| Crystal | Symmetry | Functional | Remark | Magnetization M [μB per atom] |
|---|---|---|---|---|
| Ni$_6$CrO$_8$ | P$\bar{4}$m2 | r²SCAN+U+rVV10 | - | 0.00 |
| CaNi$_4$O$_8$ | P2$_1$/m | r²SCAN+U | - | 0.00 |
| ZnSnF6 | Fm-3m | r²SCAN | - | 0.00 |
| V$_6$IrSi | Pm$\bar{3}$ | r²SCAN | - | 0.00 |
| germanium ditelluride | Ibam | r²SCAN+rVV10 | - | 0.00 |
| W$_3$Re$_2$C$_2$N | P$\bar{6}$m2 | GGA-PBEsol | - | 0.00 |
| Ba$_3$Cu$_2$Sn$_2$Se$_8$ | Fdd2 | HSE | - | 0.00 |
| Li3Mg2ZnAs3 | I-4m2 | r²SCAN | - | 0.00 |
| cadmium tin phosphide | Pna2$_1$ | r²SCAN | - | 0.00 |
| Ca$_2$PrAs$_2$Br | P$\bar{3}$m1 | r²SCAN+rVV10 | 4f moments left out | 0.00 |
| La$_2$NiO$_4$ | Immm | r²SCAN+U | - | 0.00 |
| Ti4CP3 | P63/mmc | GGA-PBEsol | - | 0.00 |
| MgHf$_2$Co$_2$CuSb$_3$ | P3m1 | r²SCAN | - | 0.00 |
| CdAs$_2$Cl$_2$ | R$\bar{3}$m | r²SCAN+D4 | - | 0.00 |
| LaBe2B3O8 | P1 | r²SCAN+rVV10 | - | 0.00 |
| RbInS2 | C2/c | r²SCAN+rVV10 | - | 0.00 |